{"compound": "wurtzite AlN(0001) capacitor with short-circuited W(110) electrodes", "system": "8 cation planes thick, bcc W strained to fit the film, abrupt single-domain model, polarized from bottom to top, with one N vacancy in the outermost layer at the bottom interface, one per 42 Å², neutral cell, planes counted from the interface that the polarization points away from", "method": "r2SCAN+rVV10", "remark": "not checked against measurements", "Fermi-level density of states of cation layer 7 [per eV per cation]": 0.0041, "Fermi-level density of states of cation layer 8 [per eV per cation]": 0.023}
{"compound": "short-circuited Mo(110)/Pca2_1-ZrO2(001)/Mo(110) heterostructure", "system": "8 cation planes thick, bcc Mo strained to fit the film, abrupt single-domain model, polarization counted from cubic fluorite, with 1/2 N added for each outermost cation at its top interface, polarized toward the top interface, planes counted from the interface that the polarization points away from", "method": "r2SCAN+rVV10", "remark": "not checked against measurements", "Fermi-level density of states of cation layer 7 [per eV per cation]": 0.0092, "Fermi-level density of states of cation layer 8 [per eV per cation]": 0.12}
{"compound": "short-circuited TiN(111)/Pca2_1-Hf0.5Zr0.5O2(001)/TiN(111) heterostructure with each electrode terminated by its N plane", "system": "8 cation planes thick, ordered alloy, rock-salt TiN strained to the film, abrupt single-domain model, polarization relative to cubic fluorite, planes numbered from the interface the polarization points away from", "method": "r2SCAN+rVV10", "remark": "not checked against measurements; an electrode reconstructed", "Fermi-level density of states of cation layer 7 [per eV per cation]": 0.00029, "Fermi-level density of states of cation layer 8 [per eV per cation]": 0.0041}
{"compound": "short-circuited RuO2(100)/Pca2_1-Hf0.5Zr0.5O2(001)/RuO2(100) heterostructure with each electrode terminated by its O plane", "system": "8 cation planes thick, ordered alloy, rutile RuO2 strained to fit the film, abrupt single-domain model, polarization counted from cubic fluorite, with 1 O added for each outermost cation at its top interface, polarized away from the top interface, planes counted from the interface that the polarization points away from", "method": "r2SCAN+rVV10", "remark": "not checked against measurements", "Fermi-level density of states of cation layer 7 [per eV per cation]": 0.0025, "Fermi-level density of states of cation layer 8 [per eV per cation]": 0.049}
{"compound": "wurtzite AlN(0001) capacitor with short-circuited Ni(001) electrodes", "system": "sharp-interface monodomain model, 8 cation planes numbered from tail to head of P, Ni (fcc, Fm-3m) strained to the film's in-plane cell", "method": "r2SCAN+rVV10", "remark": "not checked against measurements; the electrode is strained by up to 5.8%", "Fermi-level density of states of cation layer 7 [per eV per cation]": 0.0045, "Fermi-level density of states of cation layer 8 [per eV per cation]": 0.014}
{"compound": "wurtzite AlN(0001) slab between two WSi2(110) contacts held at equal potential", "system": "8 cation planes thick, tetragonal WSi2 strained to fit the film, abrupt single-domain model, polarized from bottom to top, with one N vacancy in the outermost layer at the top interface, one per 75 Å², neutral cell, planes counted from the interface that the polarization points away from", "method": "r2SCAN+rVV10", "remark": "not checked against measurements; an electrode reconstructed", "Fermi-level density of states of cation layer 7 [per eV per cation]": 0.0077, "Fermi-level density of states of cation layer 8 [per eV per cation]": 0.016}
{"compound": "short-circuited TaN(111)/Pca2_1-Hf0.5Zr0.5O2(001)/TaN(111) heterostructure with each electrode terminated by its Ta plane", "system": "8 cation planes thick, ordered alloy, rock-salt TaN strained to fit the film, abrupt single-domain model, polarization counted from cubic fluorite, with 1/2 O removed and 1/2 N added for each outermost cation at its top interface, polarized toward the top interface, planes counted from the interface that the polarization points away from", "method": "r2SCAN+rVV10", "remark": "not checked against measurements; an electrode reconstructed", "Fermi-level density of states of cation layer 7 [per eV per cation]": 0.077, "Fermi-level density of states of cation layer 8 [per eV per cation]": 0.32}
{"compound": "a shorted capacitor of polar (Pca21) HfO2 (001) between Ti-ended TiN(111) electrodes", "system": "8 cation planes thick, rock-salt TiN strained to fit the film, abrupt single-domain model, polarization counted from cubic fluorite, with 1/2 O added and 1/2 H added for each outermost cation at its top interface, polarized toward the top interface, planes counted from the interface that the polarization points away from", "method": "r2SCAN+rVV10", "remark": "not checked against measurements", "Fermi-level density of states of cation layer 7 [per eV per cation]": 0.010, "Fermi-level density of states of cation layer 8 [per eV per cation]": 0.086}
{"compound": "PbZr0.5Ti0.5O3(001) thin-film capacitor (polar tetragonal P4mm phase) with TiC(001) electrodes at zero bias (short circuit)", "system": "16 cation planes thick, ending in (Zr,Ti)O2 below and PbO above, ordered alloy, rock-salt TiC strained to fit the film, abrupt single-domain model, polarized toward the top interface, planes counted from the interface that the polarization points away from", "method": "r2SCAN+rVV10", "remark": "not checked against measurements; the electrode is strained by up to 7.7%", "Fermi-level density of states of cation layer 7 [per eV per cation]": 5.7e-07, "Fermi-level density of states of cation layer 8 [per eV per cation]": 3.5e-06, "Fermi-level density of states of cation layer 9 [per eV per cation]": 1.2e-05, "Fermi-level density of states of cation layer 10 [per eV per cation]": 6.2e-05, "Fermi-level density of states of cation layer 11 [per eV per cation]": 0.00060, "Fermi-level density of states of cation layer 12 [per eV per cation]": 0.0014}
{"compound": "shorted capacitor of wurtzite Al0.67Sc0.33N (0001) on Mo(110) and under Ti-ended TiN(111)", "system": "8 cation planes thick, ordered alloy with zigzag chains of the rarer cation, bcc Mo and rock-salt TiN strained to fit the film, abrupt single-domain model, polarized toward the top interface, planes counted from the interface that the polarization points away from", "method": "r2SCAN+rVV10", "remark": "not checked against measurements; the top electrode is strained by up to 5.6%", "Fermi-level density of states of cation layer 7 [per eV per cation]": 0.0072, "Fermi-level density of states of cation layer 8 [per eV per cation]": 0.025}
{"compound": "wurtzite AlN(0001) sandwiched between short-circuited Ru(0001) electrodes", "system": "8 cation planes thick, hcp Ru strained to fit the film, abrupt single-domain model, with 1/3 H added for each outermost cation at its top interface, polarized away from the top interface, planes counted from the interface that the polarization points away from", "method": "r2SCAN+rVV10", "remark": "not checked against measurements", "Fermi-level density of states of cation layer 7 [per eV per cation]": 0.0036, "Fermi-level density of states of cation layer 8 [per eV per cation]": 0.012}